Simulation summary

At the rev-vdW-DF2 level, H in a subsurface interstitial site of stepped Ru(101̄5) (hydrogen overlayer of 9.9 atoms/nm² (10 per cell), most loosely bound atom at its most stable interstitial site 2.15–4.3 Å deep, others left adsorbed) shows a height of H above the clean surface's top atoms of -3.57 Å, a distance from H to the nearest Ru of 1.92 Å, a distance from H to the nearest other H of the layer of 4.88 Å and a Bader charge of H of -0.17 e.

According to B2GP-PLYP-D3(BJ)//ωB97X-D3(BJ), gaseous MnCp(CO)(PH3) (name: carbonyl(cyclopentadienyl)(phosphine)manganese) (remark: not checked against measurements; a ground state's spin is unsure; spin-contaminated) has a vertical ionization energy of 5.98 eV, an adiabatic ionization energy of 5.67 eV, a vertical electron affinity of 0.38 eV and an adiabatic electron affinity of 0.97 eV.